Computed values

According to r2SCAN on r2SCAN+rVV10 geometries, an F atom (bonded to Si of the surface) of reacted HF (split into F (on Si) and H (on Si)) on bare Si(111), with adatoms and rest atoms (2×2) (coverage 0.65 per nm²) (remark: the real surface's full reconstruction is left out; other products may be lower) has a Bader charge of F (ground state) of -0.86 e, a Bader charge of F (with the core hole, counting its charge) of -0.07 e and an adsorbate's gain of Bader electrons with the core hole (which overstates the charge transfer) of 0.21.